First-principles data

Within r2SCAN, rhombohedral La6 O12 Sb1 [R-3, rhombohedral] is found to have a normalized volume derivative of the magnetic moment, (V/M)(dM/dV) of 0.25 and a bulk modulus of elasticity of 130 GPa. orthorhombic Cs2 Np1 Pt3 S6 [Fmmm, orthorhombic] was studied in r2SCAN+rVV10 shifted to the HSE06 gap, where its long-wavelength index of refraction equals 2.58, its optical dielectric constant equals 6.68, its index of refraction at 589 nm equals 3.10, its birefringence Δn at long wavelengths equals 0.291, its birefringence at a wavelength of 589 nm equals 0.858 and its optical absorption edge at 1 μm⁻¹ (direct transitions only) equals 2.12 eV. Within r2SCAN, Ca2NiZn4Ga3 [P-4m2] is found to have a L* (CIELAB colour) of 81, a CIELAB a* of -2, a b* of 2 and a CIELAB chroma of 2. Cs2AgCuBr4Cl2 [I4/mmm] was studied in r2SCAN+U+rVV10, where its principal EFG component Vzz at the Cu site equals -6.89 ×10²¹ V/m², its electric field gradient asymmetry η at the copper nucleus equals 0.00, its unsigned quadrupole coupling constant (QCC) of Cu equals 36.7 MHz, its max. NQR freq. (Cu) equals 18.3 MHz, its principal EFG component Vzz at the Br site equals 49.1 ×10²¹ V/m² and its electric field gradient asymmetry η at the bromine nucleus equals 0.06. Within r2SCAN, tetragonal Co4 Ga8 Sr1 [I4/mmm, tetragonal] is found to have an unsigned quadrupole coupling constant (QCC) of Co of 18.0 MHz and a max. NQR freq. (Co) of 3.76 MHz. Within r2SCAN, orthorhombic Ga3 Ge2 Pt1 Sc1 Y2 [Amm2, orthorhombic] is found to have a 11 component of the elastic stiffness tensor in Voigt notation of 187 GPa, a 12 component of the elastic stiffness tensor in Voigt notation of 75.1 GPa, a 13 component of the elastic stiffness tensor in Voigt notation of 56.3 GPa, a 22 component of the elastic stiffness tensor in Voigt notation of 132 GPa, a 23 component of the elastic stiffness tensor in Voigt notation of 79.8 GPa and a 33 component of the elastic stiffness tensor in Voigt notation of 114 GPa. Ca3Cu2In4 [C2/m] was studied in r2SCAN, where its interband imaginary permittivity ε″ at 3 eV equals 9.8 and its interband imaginary permittivity ε″ at 5 eV equals 4.7. Within r2SCAN+rVV10, orthorhombic Pb2 Ra1 Se3 [Immm, orthorhombic] is found to have a me* of 0.24 m_e. Within r2SCAN+rVV10 shifted to the HSE06 gap, tetragonal Au1 Cl6 Cs2 I1 [I4/mmm, tetragonal] is found to have an optical absorption edge at 10 μm⁻¹ (direct transitions only) of 1.03 eV and a η_max of an ideal 0.5 μm thick solar cell (direct transitions only) of 22.1 %. Within HSE06, monoclinic Mg1 Mn2 O8 P2 [C2, monoclinic] is found to have a max. abs. magnetic moment per Mn atom (within atomic spheres) of 4.28 μB. tetragonal Al1 Ge1 Ru2 [P4/mmm, tetragonal] was studied in r2SCAN, where its hyperbolic bandwidth equals 0.00 eV and its mean imaginary part of the interband dielectric function from 800 to 2500 nm equals 5.3. tetragonal In4 Pd1 [I4/mmm, tetragonal] was studied in r2SCAN, where its bare conduction-electron plasma energy Ep equals 7.25 eV, its lowest plasmon energy ħω_pl equals 11.46 eV, its plasmonic quality factor −ε1/ε2 at 633 nm equals 1.1, its solar absorptance of an opaque sample equals 21 %, its visible light transmission (VLT) through a 10 nm film equals 21 % and its hyperbolic bandwidth equals 0.00 eV. Within r2SCAN, tetragonal La3 Rh2 Zn1 [P4/mmm, tetragonal] is found to have a DOS at EF of 0.59 per eV per atom. Within r2SCAN, tetragonal Ni1 Rh1 Ta4 [I422, tetragonal] is found to have a mean Bader basin volume V_Bader of Ta of 16.3 Å^3, a mean Bader basin volume V_Bader of Ni of 14.2 Å^3 and a mean Bader basin volume V_Bader of Rh of 18.1 Å^3. monoclinic Ga1 Mg3 Sr1 [P2₁/m, monoclinic] was studied in r2SCAN, where its n(Ga 4s) per atom summed over filled states equals 1.7, its occupied Ga 4s band centre relative to EF equals -6.21 eV, its n(Ga 4p) per atom summed over filled states equals 3.9 and its occupied Ga 4p band centre relative to EF equals -1.94 eV. triclinic Se3 Si1 Tl2 [P-1, triclinic] was studied in r2SCAN+rVV10, where its mean Bader charge on thallium atoms equals 0.57 e, its mean Bader charge on silicon atoms equals 2.21 e and its mean Bader charge on selenium atoms equals -1.12 e.